Simulation summary

We ran MACE-MPA-0 (machine-learned potential) on Mg4Pd2Ag3 (space group P-3m1) and found that its lowest zone-center optical phonon frequency (negative if imaginary) is 55.75 cm^-1.

We ran r2SCAN+SOC on tetragonal MgLa₂Ge₂ (space group P4/mbm) and found that its density of states within about 0.4 eV of the Fermi energy is 0.323 states/eV per atom.

When the (101) surface plane of tetragonal AgBiOSe (space group P4/nmm) (7.3 Å slab) is calculated with HSE06 hybrid DFT, the VBM depth below vacuum is 5.26 eV.

When Sn_Si⁰ (site 3 of 13) in monoclinic ordered Sn₀.₁₈₇₅Si₀.₈₁₂₅ (space group Cm) (cell size N_atoms = 48) is calculated with DFT (PBEsol), the average outward displacement of the defect's nearest neighbors is 0.171 Å and the maximum host-atom displacement is 0.203 Å.

When a neutral Ca-on-Zn antisite (7-fold site) in Ca2Zn6Si3 (space group P31m) (33-atom cell) is calculated with HSE06 hybrid DFT, the density of states within about 0.4 eV of the Fermi energy is 0.182 states/eV per atom.

When the (010) surface of Mg2HgS3 (space group Fdd2) (18.2 Å film) is calculated with HSE12, the theoretical VBM–CBM gap is 3.30 eV.

We ran HSE06 hybrid DFT on the (001) surface plane of monoclinic NbRh (space group P2/m) (4.5 Å slab) and found that its density of states within about 0.2 eV of the Fermi energy is 0.969 states/eV per atom.

When V_In⁰ in orthorhombic Ti₃InO (space group Cmcm) (cell size N_atoms = 30) is calculated with r2SCAN+D3(BJ)-ATM, the density of states within about 0.4 eV of the Fermi energy is 0.663 states/eV per atom.

When Cd_Mg (site 1 of 2) in tetragonal Mg₃Pt₁₂Ge (space group P4/mmm) (1 of 6 replaced) is calculated with HSE06 hybrid DFT (remark: doubtful: it includes the strain energy of another functional's geometry), the substitutional energy is 1.70 eV.

When Pb_Ga in tetragonal ordered In₀.₇₅Ga₀.₂₅P (space group P4̄m2) (1 of 4 replaced) is calculated with r2SCAN+SOC, the substitutional energy is 1.81 eV.

When La2Ni2Zn (space group C2/m) is calculated with r2SCAN meta-GGA, the density of states within about 0.4 eV of the Fermi energy is 0.754 states/eV per atom, the arithmetic mean of the Voigt and Reuss shear moduli is 19.94 GPa, the Young's modulus (Voigt–Reuss–Hill average) is 54.92 GPa, the ν_VRH is 0.377, the polycrystalline longitudinal sound velocity is 3.666 km s⁻¹ and the transverse wave speed cT in a polycrystalline solid is 1.629 km s⁻¹.

We ran PET-MAD-S 1.6 (machine-learned potential) on Zr_Ta in tetragonal TaMoN (space group P4/nmm) (1 of 8 replaced) and found that its substitutional energy is -1.20 eV.

We ran r2SCAN meta-GGA on the (010) surface of KCO2H (space group Cmcm) (10.2 Å film) and found that its theoretical minimum direct energy gap is 4.358 eV.

We ran HSE06 hybrid DFT on orthorhombic GaAl₂NP₂ (space group Imm2) and found that its a is 3.632 Å, its lattice constant b is 10.93 Å, its lattice constant c is 5.063 Å, its crystal density is 3.300 g cm⁻³, its average nearest-neighbor distance is 2.069 Å and its average distance d_avg from Ga to the 4 nearest atoms is 2.226 Å.

When Ca_Ba⁰ in cubic BaCa₃Pd (space group Pm3̄m) (pure-element reservoirs, 35-atom supercell) is calculated with r2SCAN+SOC (remark: doubtful: it includes the strain energy of another functional's geometry), the formation energy is 0.01 eV.

We ran r2SCAN meta-GGA on V_W⁰ in monoclinic ordered W₀.₅Mo₀.₅Si₀.₅Ge₁.₅ (space group Cm) (pure-element reservoirs, 36-atom supercell) and found that its formation energy is 1.93 eV.